Computed values

At the HSE06 level, NbTe2I2 [C2/m, no. 12] shows a computed bandgap of 1.02 eV. According to r²SCAN, SrAlSiH [P3m1] has a V/N of 19.1 Å3/atom. According to HSE06, HgTe [Pnma] has a computed bandgap of 1.09 eV. When HgTe (zincblende, F-43m) is measured, the band gap is 0.0 eV (298 K, zero-gap, direct). At the r2SCAN+U level, lithium manganese(III) oxide (LiMnO2) [P2_1/c, no. 14] shows a ρ_calc of 4.36 g cm⁻³. Measurements on LiMnO2 (orthorhombic, Pmmn) find a density of 4.2 g/cm³. According to GGA-PBE, lithium molybdate (Li2MoO4) [R3, no. 146] has a ΔEf of -2.17 eV/atom. Experimentally, Li2MoO4 (R-3) has a formation enthalpy of -363.36 kcal/mol (298 K). According to r²SCAN, Ta10W5Re3Sn2 [R-3m, no. 166] has a shear modulus μ of 111 GPa and a Young modulus of 288 GPa. According to r²SCAN, YRh2Si2 [I4/mmm] has a computed bandgap of 0.00 eV. At the GGA-PBE level, Mg6MnVS8 [Fm-3m, no. 225] shows a ΔEf of -1.22 eV/atom. According to GGA-PBE, CsBaAsS4 [P21/m] has a ρ_calc of 3.35 g cm⁻³, an energy relative to competing phases of -55 meV/atom and a cohesive energy (E_coh) of 3.62 eV/atom. According to r²SCAN, CuVS3 [Pnma, no. 62] has a compression modulus of 51 GPa. According to HSEsol, cesium tetrachloropalladate(II) (Cs2PdCl4) [I4/mmm, no. 139] has a computed bandgap of 3.49 eV. At the r²SCAN level, V4C2N [P6_3/mmc, no. 194] shows a ρ_calc of 5.92 g cm⁻³, a cohesive energy (E_coh) of 6.32 eV/atom and a density of states at the Fermi level of 0.32 per eV per atom.